## IrRh<sub>2</sub>Ta<sub>3</sub>Zr<sub>6</sub> (Cmmm)
LDA (VWN) results
electronic density of states near the Fermi level (within about 0.4 eV): 0.914 states/eV per atom

## Pd<sub>4</sub>Ta<sub>5</sub>V (Cmmm)
r2SCAN+SOC results
electronic density of states near the Fermi level (within about 0.4 eV): 0.746 states/eV per atom
ΔE<sub>mix</sub> vs. I4/mmm Ta<sub>3</sub>Pd<sub>2</sub> and I4/mmm V<sub>3</sub>Pd<sub>2</sub>: 1.183 meV atom⁻¹

## AlGe<sub>4</sub>La<sub>4</sub>Pt<sub>3</sub> (C2)
HSE06 results
electronic density of states near the Fermi level (within about 0.4 eV): 0.496 states/eV per atom
ΔE<sub>mix</sub> vs. I41md LaAlGe and I41md LaPtGe: 9.817 meV atom⁻¹

## MgSc<sub>4</sub>Zr (P4/mmm)
HISS results
electronic density of states near the Fermi level (within about 0.4 eV): 0.995 states/eV per atom